DFT results

| compound | system | theory | remark | result |
|---|---|---|---|---|
| β-trisilicon tetranitride | point defect Cr_Si, charge +1, spin 1/2, about Cs symmetry, nucleus: Si with 4 N at 1.72 to 1.76 Å, 3.11 Å from the atom with the most spin, mean of 2 alike | HSE06 | the isotropic part lacks core polarization | isotropic hyperfine interaction with the ²⁹Si nucleus -3.09 MHz; axial component b of the ²⁹Si hyperfine tensor (A∥ = a + 2b) -0.64 MHz |
| atomic H adsorbed on Ni/Si-terminated NiSi(111) precovered with 1.9 acac per nm² | 1.54 nm² cell, acac: acetylacetonate | optB88-vdW//rev-vdW-DF2 | the same calculation in rev-vdW-DF2 missed its lab check on clean surfaces; the clean surface's cell may differ in width | change in adsorbate binding energy from the clean surface (positive = weakened, negative = strengthened) 0.03 eV |